Within r²SCAN, Ca substituting for Mg (site 2 of 2) in Mg3Sc9O2 (P-3m1) (1 in 6) is found to have a substitution energy of 1.88 eV.
Within SevenNet-l3i5 (machine-learned potential), Hg substituting for Bi in Bi4Si3O12 (I-43d) (1 in 8) is found to have a substitution energy of 4.17 eV.
Within GGA-PBEsol, Pt_{Fe} in FeGa₃ (P4₂/mnm) (sublattice concentration 1/8) is found to have a substitution energy of -0.25 eV.
Within r²SCAN, Nb substituting for Ti (next to 4 Bi and 8 Ti) in Ti7Bi (I4/mmm) (1 in 28) is found to have a substitution energy of 0.51 eV.